{"compound": "one adsorbed S atom on an Cu(100) substrate", "method": "r²SCAN+rVV10", "shortest adatom–Cu bond length at the global-minimum site [Å]": 2.26, "adatom height at the lowest-energy site, relative to the outermost atom of the clean surface [Å]": 1.41, "Bader charge in the most favourable adsorption site [e]": -0.71, "adatom spin moment magnitude (Hirshfeld) at the preferred adsorption site [Bohr magnetons]": 0.00}